reaction Sn(OH)$_{3}$-OSn(OH)$_{3}$ + HO$_{2}$⁻ (aq, Sn-O cleavage, anion O-O bond kept, SnO$_{2}$ cluster model), pathway with the entering group first bound to the metal, at 1 M etchant with 3 more explicit waters by ωB97M-V/SMD//B3LYP-D4 (remark: this method missed its lab check; no saddle was found, so a constrained structure stands in for it; includes the metal's uptake of water; the metal may hold too few waters; forms with a further bridge, which can be much lower, were left out) -> relative electronic energy of TS3 (Sn-O scission, separated reactants set to zero) -178.3 kJ/mol